| crystal | case | method | remark | core-level Ti 2p3/2 binding-energy shift (relative to the substrate's own line) [eV] | initial-state part of the Ti 2p3/2 shift (relative to the substrate's own line) [eV] | final-state (screening) part of the Ti 2p3/2 shift (relative to the substrate's own line) [eV] |
|---|---|---|---|---|---|---|
| bare, unpassivated (100) TiN | surface Ti atom (bonded to 5 N, and to C of the adsorbate; 0.1 Å above the adsorbate-free surface's top heavy atom) beside the adsorbed product of the step GaMe3 → GaMe2* + Me*, adsorbed at an areal density of 0.86/nm² | r2SCAN ΔSCF on r2SCAN+rVV10 geometries | its lab check passed, but had no case like this; the program warned about the relaxation's electronic state; the product may have lower forms | 0.42 | 0.37 | 0.05 |